Computed values

BrKO₂S in Pmmn was studied in r2SCAN+rVV10, where its net magnetization equals 0.0 μB per atom. Within DFT (LDA), B2 PdZr in Pm3̄m is found to have a cell volume per atom of 18 Å^3/atom. Ca7Pd8ScTe8O48 in P1 was studied in r2SCANh, where its calculated bandgap energy equals 1.6 eV. ScCu17Ag in R3m was studied in DFT (r2SCAN), where its net magnetization equals 0.0 μB per atom. BaBiSn₂ in Cm was studied in DFT (r2SCAN), where its net magnetization equals 0.0 μB per atom. Cu₇Ge in P6̄m2 was studied in DFT (r2SCAN), where its calculated bandgap energy equals 0.0 eV. Within DFT (r2SCAN), Li₃NdSe₃ in R3̄ is found to have a crystal density of 4.08 g/cm3 and a formation energy with respect to competing phases of 14 meV atom⁻¹. Within r2SCAN+rVV10, Ga₂NV₃ in P4₁32 is found to have a mean linear thermal expansion coefficient at 300 K within the full quasi-harmonic approximation (r2SCAN) of 8.9 ×10⁻⁶ K⁻¹ and a r²SCAN fraction of the positive part of CTE(300 K) compensated by modes with γ_i < 0 of 0.00 %.